Computed values

Task: estimate the rev-vdW-DF2 result for trigonal In5Ga3Se8 [P3m1, No. 156] (uniaxially strained by +2% along [11-20]).
Answer: strain energy 1.991 meV per atom and uniaxial stress (+ tensile, − compressive) 1.139 GPa

Q: What does DFT-PBEsol give for orthorhombic Ca2SnO4 (calcium orthostannate) [Pbam, No. 55] ((001) plane strained biaxially by +3%)?
A: The strain energy is 17.28 meV per atom and the mean in-plane stress σ_∥ (positive = tensile) is 7.039 GPa.

Q: What does PET-MAD-S 1.6 (machine-learned potential) give for orthorhombic Sc3Ga2Al3P8 [Cmm2, No. 35] (+1.6% (001) biaxial strain, out-of-plane dimension fixed)?
A: The strain energy is 5.634 meV per atom and the mean in-plane stress σ_∥ (positive = tensile) is 2.428 GPa.

Q: What does DFT-PBEsol give for rhombohedral CdHg3S4 [R3m, No. 160] (uniaxially strained by +1.6% along [1-100])?
A: The strain energy is 0.892 meV per atom and the uniaxial stress (+ tensile, − compressive) is 0.759 GPa.